crystal	theory	remark	distance to the nearest Au atom (at the step's foot) [Å]	Bader charge (at the step's foot) [e]	magnitude of its Hirshfeld spin moment (at the step's foot) [μB]
a single Hf adatom at an A step (with a square microfacet) of Au(111)	r2SCAN+rVV10	the adatom is metastable, as it's lower once it enters or rearranges the surface	2.61	1.82	0.00